Simulation summary

We ran transition-state theory on rev-vdW-DF2//r2SCAN+rVV10 on the reaction O-[C6H11]* + MoO2Cl2 → O-MoOCl2(O[C6H11])* at a full inhibitor layer of 3-hexyne (bound by hexyne + H* → C6H11*; 2.8 per nm²), less one molecule per cell, on wurtzite-structure (B4) CoO(0001) with 5.7 bridging OH per nm², standing in for the native oxide of cobalt (10 Pa gas pressure, 1.40 nm² cell) (remark: not checked against measurements; an unconfirmed saddle; its electronic state is in doubt; this method nearly closes the oxide's gap; with estimated vibrations) and found that its log10 of the surface reaction rate constant relative to the adsorbed state, k in s⁻¹, T = 400 °C is -1.3.
We ran transition-state theory on rev-vdW-DF2//r2SCAN+rVV10 on the reaction ZnEt2 → C4H9Zn* + H* (by C-H scission; ZnEt2 = diethylzinc) at a full inhibitor layer of butanethiol (bound by BuSH → C4H9S* + ½ H2; 5.9 per nm²) on bare Mo(110) slab (10 Pa gas pressure, 1.54 nm² cell) (remark: not checked against measurements; assumes that the H is carried off; from a constrained structure, not a true saddle; other bonds change too; the inhibitors move aside, over an unknown barrier; the top may be a constrained point on the way into the layer; with estimated vibrations) and found that its lg(r_net / s⁻¹) per site, competing pathways excluded, T = 150 °C is -23.8, its lg(r_net / s⁻¹) per site, competing pathways excluded, T = 250 °C is -19.3 and its lg(r_net / s⁻¹) per site, competing pathways excluded, T = 350 °C is -16.2.
We ran transition-state theory on rev-vdW-DF2//r2SCAN+rVV10 on the reaction 2 SiC4H11O3* → SiC4H12O3* + C4H9 + SiHO3* at a full inhibitor layer of butyltrihydroxysilane (bound by Si(nBu)(OH)3 → SiC4H11O3* + ½ H2; 5.6 per nm²) on TiN(100) (clean surface) (1.78 nm² surface unit cell) (remark: r2SCAN+rVV10 missed its lab check on layers' densities and losses; other bonds change too; with estimated vibrations) and found that its Ea(forward, 250 °C) in the Arrhenius rate law is 3.14 eV, its decadic logarithm of the rate constant for the forward step in s⁻¹ at 250 °C is -16.5 and its log10 of the site-normalized forward reaction rate in s⁻¹ at 250 °C, treating the reaction as irreversible is -16.5.
When diethylzinc adsorbed on a full inhibitor layer of (dimethylamino)trimethylsilane (bound by SiMe3(NMe2) + H* → SiC3H9* + C2H7N; 2.5 per nm²) on amorphous HfO2 with 6.7 OH per nm² (1.19 nm² cell) is calculated with transition-state theory on rev-vdW-DF2//r2SCAN+rVV10 (remark: not checked against measurements; one patch of a glass that a learned potential made; with estimated vibrations), the common logarithm of k_des in s⁻¹ for the molecularly adsorbed species leaving intact at 150 °C is 12.8.